First-principles data

reaction AlH(CH3)2* → AlH(CH3)* + CH3* on Al-terminated γ-TiAl(110) precovered with 4.4 N(CH3)2 per nm², 1.37 nm² cell by rev-vdW-DF2 (remark: this method missed its lab check on clean surfaces' barriers; the layer rearranges into a higher form than its reference, and a lower one may exist; only an estimate, as no saddle converged; the clean surface's value is doubtful; further bonds break past the saddle) => change in apparent activation energy relative to the clean surface, both measured from the gas phase 1.10 eV
cleavage of the Zn–Se bond by HF in water for the Zn(OH)(H2O)2-SeH cluster model of ZnSe, 3 further explicit waters, etchant at 1 mol/L, a path on which the metal first binds the new group by LC-ωPBE-D3(BJ)/SMD//B3LYP-D4 (remark: this method missed its lab check; the change with temperature is unreliable; the metal has fewer neighbors than in many solids, so may react far more easily than its film; the metal may hold too few waters; ωB97M-V's barriers on metals are below measured ones) => log10 of the pseudo-first-order Eyring rate constant per bond in s⁻¹ at 80 °C and 1 mol/L etchant 3.7
gaseous Cu4(C6H14PSe2)4 (C6H14PSe2 has SMILES CC(C)P(=[Se])([Se-])C(C)C), from the crystal with space group P21/c, 4 formula units per primitive cell by r²SCAN on an unrelaxed geometry taken from a crystal => E(S = 1) − E(S = 0) 215 kJ/mol, E(S = 2) − E(S = 0) 506 kJ/mol
near-interface Si dangling bond (back bonds: 2 Si, 1 O) in HfO2 on Si(001), 0.6 Å into the Si from interface 2, the lower (001) face of Si against HfO2, total charge 0, reaction: among the atoms of Si-F + H2O, a step that breaks Si-F, Hf-O, O-Hf, Hf-O and O-H and forms Si-O, O-Hf, O-H, Hf-F and Hf-O by r²SCAN+rVV10 (remark: one path at one site in one model; a more direct path may be much lower; an end point may not be fully relaxed; not checked against measurements) => energy barrier from the initial state to the transition state 1.83 eV
the first intermediate in the aqueous cleavage of the Si-As bond of SiF3-AsH2 (a cluster model of arsenic-doped silicon) by OH⁻, 3 further explicit waters, etchant at 1 mol/L, associative path; at this point: adduct by B3LYP-D4/C-PCM => Si–As_LG distance (LG: leaving group) 2.384 Å, Si–O bond distance (new bond) 1.684 Å, angle between the newly formed bond and the leaving-group bond 121 degrees
the reaction Mo((CH3)3CN)2(N(CH3)2)2* → Mo((CH3)3CN)(N(CH3)2)2* + (CH3)3CN* on Si-terminated tetragonal MoSi2(112) precovered with 2.4 N(CH3)2 per nm², 1.65 nm² cell by RPBE//rev-vdW-DF2 (remark: the surface itself rearranges; the layer rearranges into a higher form than its reference, and a lower one may exist; the clean surface was searched harder than the layer; it binds differently on the clean surface; the clean surface's value is doubtful) => change in apparent activation energy relative to the clean surface, both measured from the gas phase 2.70 eV
antiparallel bilayer of GaSe-type InS on ZrSe2 with its upper layer shifted 7/12 of the cell's long diagonal from AbC CbbC stacking, sites lettered from the bottom, anions in capitals, strained to a common lattice, AbC AccA is at 1/3 by r²SCAN+rVV10 (remark: not checked against measurements) => energy relative to AbC AccA stacking 18.78 meV per unit cell, vdW gap d_vdW (atomic plane to atomic plane) 3.186 Å, potential step ΔV (upper minus lower vacuum) -30.9 mV
SnF4(001), reaction Sn* + F* + CF3COOH(g) → Sn(CF3COO)* + HF(g) at a top Sn atom (originally bonded to 6 F), 1.65 nm² cell by RPBE//r²SCAN+rVV10 (remark: not checked against measurements) => ligand-uptake reaction energy 0.54 eV
amorphous In-Ga-Zn oxide (In:Ga:Zn = 5:1:3), In atom (bonded to 6 O; 3.86 Å from the defect) at an O vacancy with one H 2.5 Å away (charge -1; as H on metal; the missing O was bonded to 2 In, 1 Ga and 1 Zn; the metals nearest to the vacant site are In at 1.8 Å, In at 1.9 Å, In at 2.7 Å, In at 3.3 Å and Ga at 3.6 Å) by r2SCAN (remark: such values missed their lab check, which had only other elements; a learned potential made the glass; it may ionize in a larger cell; metals trap two of the electrons, and in HSE06 such forms are almost never as stable as charge +1) => ¹¹⁵In quadrupolar coupling constant C_Q 222 MHz, η (EFG) 0.51
free-standing (001) slab of monoclinic (P21/c) Hf0.5Zr0.5O2 with 6 cation layers, Hf and Zr in alternate planes, 2×1 cell, bare, doped with 2 Ga for Hf and 1 O vacancy per 53 Å² cell, dopants in the second cation layer at the face with the lower vacuum level before doping by r²SCAN+rVV10 (remark: not checked against measurements; includes a lasting rearrangement of the host; the k-mesh can miss a band edge) => ionisation potential at the surface with the higher vacuum level before doping 7.96 eV, surface ionization energy, face with the lower undoped-film vacuum level 8.05 eV, electron affinity on the side that had the higher vacuum level in the undoped film 4.02 eV, EA of the face with the lower vacuum level before doping 4.10 eV, calculated energy gap (counting any surface states) 3.94 eV
perovskite CaTiO3 with 1 Sc substituting for Ti and 1 H interstitial per 8 formula units, lowest arrangement found, stress-free, space group P1, pseudocubic axes a ≤ b ≤ c by PBEsol (remark: the same calculation in PBEsol on the r2SCAN+rVV10 structure missed its lab check) => optical dielectric constant along the a axis 5.83, ion-clamped dielectric constant along b 5.57, electronic (ion-clamped) permittivity along c 5.60
V-doped ZnO (P63mc, 1.39% of Zn sites substituted, 5.9×10²⁰ cm⁻³), periodic array of neutral dopants, at the undoped r2SCAN lattice, no spin-orbit coupling by TASK on r²SCAN geometries (remark: not checked against measurements) => mag. moment/dopant 2.09 μB, V magnetic moment 1.97 μB, contribution of V's neighbours to the magnetic moment -0.11 μB
the aqueous cleavage of the Zr-O bond of Zr(OH)3-OZr(OH)3 (a cluster model of ZrO2) by HF, 4 further explicit waters, etchant at 1 mol/L, a path on which the metal first binds the new group by B3LYP-D4/C-PCM (remark: this method missed its lab check; the metal has fewer neighbors than in many solids, so may react far more easily than its film; the metal may hold too few waters; ωB97M-V's barriers on metals are below measured ones; forms with a further bridge, which can be much lower, were left out) => Gibbs free energy increase at 25 °C between the two points that define the ωB97M-V barrier 51.1 kJ/mol
SiH2Cl adsorbed on Si-terminated tetragonal WSi2(112) precovered with 12.9 O per nm², 1.24 nm² cell by r²SCAN+rVV10//rev-vdW-DF2 (remark: the same calculation in rev-vdW-DF2 missed its lab check on clean surfaces; the surface itself rearranges; may include a further rebuilding of the surface) => formation energy E_f with respect to gaseous SiH4, HCl and H2 -0.99 eV, shift in adsorption energy vs. the clean surface (positive if weaker) 0.82 eV
wurtzite GaN with Mg on 4.17% of the cation sites and Ta on 2.08% of the cation sites, stress-free, one quasi-random Ga45Mg2TaN48 cell, uniform polarization reversal through the layered hexagonal structure by HSE06 on r²SCAN+rVV10 geometries => calculated energy gap (at the transition state) 2.68 eV
otherwise H-covered Si(111), band of the bend of SiH bonded to three Si (4 modes per cell) beside the reacting site before the step SiHCl3(g) → SiHCl2* + Cl* (at two neighbouring top atoms (bare Si and bare Si)), 1.2 nm² cell by PBEsol => intensity-weighted mean harmonic frequency 590 1/cm
the first intermediate in the aqueous cleavage of the Sc-O bond of ScF2(H2O)-OSc(OH)2(H2O) (a cluster model of Sc2O3) by H3PO4, 3 further explicit waters, etchant at 1 mol/L, a path on which the metal first binds the new group; at this point: with the bond whole and a new group other than water on the metal by B3LYP-D4/C-PCM => Sc–O_LG distance (LG: leaving group) 2.101 Å
hexagonal lanthana, nearest-neighbor Vac_O–Al_La pair, charge -1, spin 1/2, on the O site with 4 La at a mean 2.39 Å, about Cs symmetry, nucleus: La with 7 O at 2.36 to 2.83 Å, 3.79 Å from the atom with the most spin, mean of 2 alike by r²SCAN on HSE06 geometries => spin density integrated over the atom's Voronoi cell 0.028 electrons
θ-aluminum oxide, nearest-neighbor H_i–Hf_Al pair, charge +1, spin 1/2, on the Al site with 6 O at a mean 1.93 Å, about Cs symmetry by HSE06 (remark: this charge is never the stable one) => total spin population on the Al atoms 0.10 electrons, total spin population on the H atoms 0.35 electrons, total spin population on the Hf atoms 0.18 electrons, total spin population on the O atoms 0.37 electrons
reactant-side minimum of the gas-phase protolysis Pt(acetylacetonate)2 + (CH3)2NNH2 → Pt(CH3N(CH3)NH)(acetylacetonate) + acetylacetone, singlet; Hacac: acetylacetone (enol), acac: acetylacetonate by ωB97M-V//ωB97X-D3(BJ) (remark: not checked against measurements) => enthalpy relative to the separated reactants at 298 K -29.1 kJ/mol
bixbyite In2O3 (Ia-3), Pd on In's site, charge 0, spin 1/2, on the In site with 6 O at a mean 2.18 Å, about Ci symmetry, nucleus: O with 1 Pd at 2.06 Å and 3 In at 2.17 to 2.24 Å, 2.06 Å from the atom with the most spin, mean of 2 alike by r²SCAN on HSE06 geometries => ¹⁷O NQCC -4.33 MHz, spin density integrated over the atom's Voronoi cell 0.014 electrons
amorphous Al2O3 between Mo(110) electrodes with 6.2 more O per nm², Mo atom (bonded to 1 Si at 2.50 Å and 12 Mo at 2.68 to 3.14 Å; bonded to the added Si; 2.3 Å into the electrode from the electrode's outer plane) at Si on Mo's site (0.3 Å into the electrode from the electrode's outer plane) in a stack by r²SCAN ΔSCF (remark: atoms' shifts narrowly missed their lab check; one small model of the interface; the stack has a lower, rebuilt form) => Fermi-level-referenced Mo 3d5/2 binding energy (calibrated with one measured line) 227.93 eV, shift in the molybdenum 3d binding energy from its average in the interior of the electrode in the structure without the defect -0.14 eV
TiSi2(001) (Strukturbericht C54, clean surface), surface Ti atom (bonded to 6 Si, and to O, Cl and Mo of the adsorbate; 0.1 Å above the adsorbate-free surface's top heavy atom) beside reacted MoOCl4 (split into Cl2Mo (on Si and Ti), O (on Si and Ti) and 2 × Cl (on Ti)), coverage 0.64 per nm² by RPBE ΔSCF on r²SCAN+rVV10 geometries (remark: its lab check passed, but had no case like this; the thin slab distorts; the surface is metastable, as it has a lower form; its calibration, in a metal, may not carry over; other products may be lower) => Ti 2p3/2 core-level binding energy relative to E_F (calibrated against one experimental peak) 454.11 eV
bare monoclinic ZrO2(-111), surface Zr atom (bonded to 6 O, and to Cl of the adsorbate; 1.4 Å below the adsorbate-free surface's top heavy atom) beside intact adsorbed Cl2, coverage 0.75 per nm² by r²SCAN ΔSCF on r²SCAN+rVV10 geometries (remark: its lab check passed, but had no case like this; at best metastable, as a reacted form is lower; less sure for a transition metal in a compound) => Zr 3d5/2 BE shift from the substrate signal 0.01 eV, Zr 3d5/2 BE shift from the substrate line (initial-state part only) -0.04 eV, final-state relaxation term in BE(Zr 3d5/2) − BE(substrate Zr 3d5/2) 0.05 eV
rhodium aluminide (RhAl) (Pm-3m), Os diffusion via vacancies, on Rh's site, paired with a vacancy of Rh, rich limits set by the pure elements or spontaneous vacancies, ignoring other compounds by PBEsol on r²SCAN geometries (remark: the same calculation in r2SCAN missed its lab check; diffusion in real samples may be far faster) => diffusion activation energy at the equilibrium vacancy concentration under Rh-rich conditions 6.59 eV, diffusion activation energy at the equilibrium vacancy concentration under Al-rich conditions 4.66 eV
antiferrodistortive STO, point defect Cd_Ti, net spin 1 μB at charge +1 and 0 μB at charge 0, in a metastable form at charge 0 by HSE06 (remark: depends on the cell's size; may include a distortion of the host itself; such energies were too low in their lab check) => vertical optical emission energy, conduction band to defect, charge +1 before capture 1.33 eV, vertical optical ionization energy, hole to the valence band, initial charge state +1 2.03 eV
(V_O + 2F) defect near the interface of orthorhombic HfO2(100) on an amorphous SiO2 layer, 0.3 Å into the orthorhombic HfO2 from interface 1 by HSE06 (remark: one site in one model; involves a charge at which the stack's own anions bond to each other; this method missed its lab check) => (+2/0) charge transition level above the VBM of orthorhombic HfO2 1.46 eV
uncovered (100) face of Si0.5Ge0.5, reconstructed into asymmetric dimers with primitive (2×2) periodicity, C atom (in C4H10AlO; bonded to 3 H and Al) of reacted AlMe2(OiPr) (split into C4H10AlO (on Ge and Si) and CH3 (on Si)), coverage 0.82 per nm² by r²SCAN on r²SCAN+rVV10 geometries (remark: one random arrangement of the alloy; other products may be lower) => Q_Bader of C (ground state) -0.81 e, Bader charge on C in the core-hole state, including the charge of the hole -1.44 e, screening electrons gained by the adsorbate with the core hole (Bader count, which overstates charge transfer) 0.31
non-crystalline HfAl2O5, reaction Al-O + HCl → Al-Cl + H-O of one molecule with one Al-O bond, at one 1.99 Å bond picked for a low transition state, with the attacked Al bonded to 5 O, and the leaving O to 2 Al and 1 Hf at angles of 86° and 130° to the bond by r²SCAN+rVV10 (remark: this method missed its lab check on reaction energies; a learned potential made the glass; other bonds change too; the search is unsure in glasses with a metal; the molecule falls apart with no barrier) => ΔE_r with respect to the isolated gas molecule and the empty glass host (exothermic if < 0) -0.35 eV
bare GaAs(110), surface Ga atom (bonded to 3 As, and to N of the adsorbate; 0.2 Å below the adsorbate-free surface's top heavy atom) beside intact adsorbed SiMe2(NMe2)2, coverage 0.74 per nm² by r²SCAN ΔSCF on r²SCAN+rVV10 geometries (remark: its lab check passed, but had no case like this; its calibration, in a metal, may not carry over) => Ga 2p3/2 BE (vs. E_vac of the adsorbate-free surface, one-point calibration to experiment) 1121.92 eV
barium and tantalum co-doped tetragonal-phase ZrO2 (P42/nmc), at 6.25% and 12.5% of cation sites, respectively, stress-free, one quasi-random Zr26Ta4Ba2O64 cell by LDA (remark: the same calculation in r2SCAN+rVV10 missed its lab check; the tetragonal cell is distorted, and is tetragonal only on average) => relative energy (polar Pca2_1 phase = 0) -17.7 meV per formula unit
amorphous Al2O3 with an amorphous ZrO2 overlayer, Zr atom (bonded to 5 O at 2.01 to 2.12 Å; 3.6 Å from the defect's centre; 0.8 Å into the amorphous ZrO2 from the interface) at an O vacancy (charge +2; 4.1 Å into the amorphous ZrO2 from the interface) in a stack by PBEsol ΔSCF on HSE06 geometries (remark: atoms' shifts narrowly missed their lab check; one small model of the interface; includes a wider rearrangement of the stack) => ΔE_B(Zr 3d) referenced to the average line position inside the a-ZrO2 layer without the defect 0.60 eV, initial-state contribution to the Zr 3d core-level shift relative to the mean line position inside defect-free amorphous ZrO2 0.49 eV, Zr 3d binding energy shift arising from final-state effects, relative to the average line inside the amorphous ZrO2 in the absence of the defect 0.11 eV